Calculated properties

According to r2SCAN+rVV10, Fr₂YBr₅ (P4/mmm) has a density of 4.52 g/cm³ and an energy above competing phases of 40 meV/atom.
According to r2SCAN meta-GGA, KHg₄As₃ (R3̄m) has a density of 8.02 g/cm³, an energy above competing phases of 128 meV/atom, a cohesive energy of 1.48 eV/atom and a states at Fermi level of 0.165 per eV per atom.
At the r2SCAN+rVV10 level, NbSeI (R3m) shows a density of 6.23 g/cm³, an energy above competing phases of -32 meV/atom and a cohesive energy of 4.56 eV/atom.
According to r2SCAN meta-GGA, ScPtBe (P6₃/mmc) (spin-unpolarized) has a density of 8.87 g/cm³, a cohesive energy of 5.38 eV/atom and a states at Fermi level of 0.60 per eV per atom.
According to r2SCAN+U, KMn(CO₃)₂ (P1̄) has a density of 2.90 g/cm³ and an energy above competing phases of -40 meV/atom.
At the r2SCAN+rVV10 level, RbFeTe₂ (C2/m) shows a density of 4.79 g/cm³, an energy above competing phases of 9 meV/atom and a cohesive energy of 3.31 eV/atom.
At the r2SCAN meta-GGA level, Hf₆RuSb₂ (P6̄2m) shows a density of 12.45 g/cm³, an energy above competing phases of 13 meV/atom, a cohesive energy of 6.05 eV/atom and a states at Fermi level of 0.64 per eV per atom.
At the r2SCAN meta-GGA level, Fe2Co2Ni (R-3m) shows a density of 8.45 g/cm³, an energy above competing phases of 103 meV/atom, a cohesive energy of 4.77 eV/atom and a states at Fermi level of 0.80 per eV per atom.
At the r2SCAN+rVV10 level, cubic LiZnSb shows a density of 5.35 g/cm³, an energy above competing phases of -54 meV/atom and a cohesive energy of 2.47 eV/atom. Measurements on LiZnSb (GaGeLi type, P63mc) find a density of 5.222 g/cm³.
According to r2SCAN meta-GGA, Gd6PdGa3 (Amm2) has a density of 8.12 g/cm³, an energy above competing phases of 44 meV/atom, a cohesive energy of 4.24 eV/atom and a states at Fermi level of 0.93 per eV per atom.
According to DFT (PBE), TaNi₂ (Fddd) has a density of 12.43 g/cm³, an energy above competing phases of 77 meV/atom, a cohesive energy of 6.15 eV/atom and a states at Fermi level of 0.73 per eV per atom.
According to r2SCAN meta-GGA, double perovskite Ba₂ScSbO₆ has a density of 6.42 g/cm³, an energy above competing phases of -126 meV/atom and a cohesive energy of 5.72 eV/atom. Experiment gives Ba2ScSbO6 (tetragonal) a density of 6.54 g/cm³.
At the DFT (PBE) level, AgTa₂F₁₂ (P1̄) shows a density of 4.32 g/cm³, an energy above competing phases of -10 meV/atom and a cohesive energy of 5.01 eV/atom.
According to r2SCAN+U, Li₂MgSiO₄ (Imma) has a density of 2.56 g/cm³.
According to r2SCAN meta-GGA, MoReC (P6₃mc) has a density of 13.68 g/cm³, an energy above competing phases of 119 meV/atom, a cohesive energy of 6.92 eV/atom and a states at Fermi level of 0.73 per eV per atom.
According to r2SCAN meta-GGA, AgCuF₃ (P1̄) has a density of 6.11 g/cm³, an energy above competing phases of -4 meV/atom and a cohesive energy of 3.46 eV/atom.
At the r2SCAN+U level, AgCoF₃ (P2₁/m) shows a density of 5.99 g/cm³ and an energy above competing phases of 5 meV/atom.
At the r2SCAN meta-GGA level, LuIr₄B₄ (P4₂/nmc) shows a density of 15.44 g/cm³, an energy above competing phases of 52 meV/atom, a cohesive energy of 6.92 eV/atom and a states at Fermi level of 0.37 per eV per atom.
At the r2SCAN+rVV10 level, LaH₂Br (R3̄m) shows a density of 4.94 g/cm³, an energy above competing phases of -14 meV/atom and a cohesive energy of 3.88 eV/atom.
At the DFT (PBE) level, Rb₄EuSi₂Te₆ (R3) shows a density of 4.15 g/cm³, an energy above competing phases of 4 meV/atom and a cohesive energy of 3.07 eV/atom.
According to r2SCAN meta-GGA, KC₂N₃ (P6̄2m) (spin-unpolarized) has a density of 2.17 g/cm³ and a cohesive energy of 5.31 eV/atom.
At the rev-vdW-DF2 level, SBr₂ (I4̄2d) shows a density of 3.58 g/cm³.
At the r2SCAN+rVV10 level, NbOCl₃ (P4̄2₁m) shows a density of 3.14 g/cm³, an energy above competing phases of -20 meV/atom and a cohesive energy of 4.69 eV/atom. In the lab, NbOCl3 (P42/mnm) shows a density of 3.05 g/cm³.
According to r2SCAN meta-GGA, K₂Yb₂Sb₂F (I4/mmm) has a density of 5.30 g/cm³, a cohesive energy of 3.26 eV/atom and a states at Fermi level of 0.83 per eV per atom.